Computed values

Crystal, Space group, Case, Method, Remark, Result
rhombohedral PbMgSeTe, R3m, same cell size and shape as PbCdSeTe, PBEsol, -, average nearest-neighbor distance ⟨dNN⟩ 2.937 Å; average Mg-site bond length (6 nearest neighbors) 2.912 Å
tetragonal RbLiGa2S4, I-4, +3% biaxial strain parallel to (100), r2SCAN, -, E_strained − E_unstrained 7.067 meV/atom; mean in-plane stress σ∥ (positive = tensile) 1.522 GPa
cubic ScAgNiSn, F-43m, -, vdW-DF3-opt1, -, DOS near EF (about ±0.2 eV) 0.425 states/eV per atom; mean carrier speed at the Fermi energy 4.562 10⁵ m/s
rhombohedral SbGaF6, R-3, -, HSE06, without LO-TO splitting, highest optical phonon frequency at Γ 597 cm^-1